Within HSE06, the (10-1) facet of C22H18CuN10O14S4 (#2) (terminated by 2 H (out of OH2), with S, C, O (out of OH2) and C beneath, from the bulk band edges) is found to have an IP of 6.07 eV.
Within r²SCAN, the (20-1) facet of lanthanum oxysulfate (#15) (terminated by 2 O, with O beneath, from the bulk band edges) is found to have an IP of 6.56 eV.
The (010) facet of BaCaCuF6 (#74) (terminated by half a layer of F, with BaCaF2 beneath, from the bulk band edges) was studied in r²SCAN, where its IP equals 6.19 eV.
Within r2SCAN+rVV10, the (110) facet of Ca5TeSe4 (#87) (terminated by half a layer of CaTe, with CaSe beneath, from the bulk band edges) is found to have an IP of 5.19 eV.